1. intermetallic Co2GaAl, film, in (110) orientation,, about 8 Å thick: DFT-HSE06 work function 4.73 eV
2. (100)-oriented monoclinic lanthanum ruthenium gallium carbide La2Ru2Ga2C surface (C2/m, no. 12), 12.9 Å film: DFT-PBEsol work function 3.74 eV
3. intermetallic Fe2PdNi6, film, in (001) orientation,, about 7 Å thick (on the ordered crystal's own axes), with Pt for the outermost Ni: DFT-r2SCAN work function 4.78 eV
4. (100)-oriented tetragonal titanium aluminum nitride TiAl3N4 surface (I4/mmm, no. 139), 4.1 Å film: optB88-vdW work function 2.47 eV
5. (001)-oriented tetragonal Sc2Ti2CBi2 surface (I4/mmm, no. 139), 14.9 Å film: DFT-PBEsol work function 3.17 eV
6. MnFe3Ni (R3m), (11-20) surface, 8.5 Å film: DFT-r2SCAN (remark: doubtful) work function 3.98 eV
7. CrPdP (P-62m), (10-10) surface, 10.9 Å film: DFT-r2SCAN work function 4.38 eV
8. (11-20)-oriented rhombohedral intermetallic PdNi6 surface (R-3m, no. 166), 5.0 Å film: DFT-PBEsol work function 4.65 eV